Calculated properties

GGA-PBEsol run on a 2-atom Ni cluster on Si(111), with one H on each top Si atom, lowest form found, including any reaction with the surface (remark: the same calculation in r2SCAN+rVV10 missed its lab check; it reacts with the surface, and a lower structure may well be missing) finished: excess energy per atom relative to the bulk metal = 0.72 eV, E_bind per atom, free-atom reference (positive = stable) = 4.74 eV
r²SCAN on r²SCAN+rVV10 geometries run on amorphous SiO2 (densified), reaction Si-O + HF → Si-F + H-O of one molecule with one Si-O bond, minimum from a search over such bonds (remark: barely checked against measurements; the glass is a bond-switching model; probably about 0.2 eV too low, to judge by coupled cluster on molecules) finished: transition-state energy relative to the gas-phase molecule and pristine glass = 0.40 eV